Computed values

InAl2N3 (Cmc21) by an optimally tuned hybrid (PBE-based, with a spin-orbit correction) → calculated excess of the least direct gap over the band gap, by the optimally tuned hybrid 0.00 eV
tetragonal LaCuAl6 (No. 123) by r2SCAN → resistivity at 300 K of a square wire 8 nm wide in r2SCAN, with any correction for spin-orbit coupling 44.0 μΩ cm, Drude lifetime of the electrons at 300 K in r2SCAN, with any correction for spin-orbit coupling 15.7 fs, phonon-limited resistivity at 77 K by Ziman's formula in r2SCAN, with any correction for spin-orbit coupling 3.59 μΩ cm, plasma energy in r2SCAN, with any correction for spin-orbit coupling 3.69 eV, rise of the phonon-limited resistivity with temperature at 300 K 0.372 % per K, ratio of the highest to the lowest resistivity by direction in r2SCAN, with any correction for spin-orbit coupling 1.64
orthorhombic ThAl4Si2 (No. 65) by r2SCAN, for the best-conducting or the mean polarisation → energy of the lowest plasmon for the best-conducting or the mean polarisation 15.65 eV
rhombohedral W6Ni7 (No. 166) by r2SCAN → volume 12.7 Å³ per atom
YSc3O6 (P21/m), (10-3) surface by r2SCAN+rVV10 → surface energy 1.67 J/m²
MnP-type NiSi (No. 62), wavelength: 555, thickness: 10 by PBEsol, for the best-conducting or the mean polarisation (remark: above a zero of ε1 at 1.23 eV that is too damped to count) → energy of the lowest plasmon for the best-conducting or the mean polarisation 20.05 eV
trigonal BiGeTe3 (No. 162) by AMSET without the carriers' screening of phonons (r2SCAN's bands fitted to HSE06's, with spin-orbit coupling) → share of polar phonons in the pure crystal's scattering of electrons at 600 K 95 %, ratio of the best axis's peak power factor with electrons at 600 K by AMSET to the worst axis's at that doping 4.8, peak power factor with electrons at 600 K by AMSET along the best axis 6.3 μW/(cm K²), conductivity with 10¹⁹ electrons per cm³ at 600 K by AMSET 261 S/cm, mobility with 10¹⁹ electrons per cm³ at 600 K by AMSET 160 cm²/(V s)
Mn2Fe3Al4 (P1) by r2SCAN → shear modulus 58 GPa, Young's modulus 150 GPa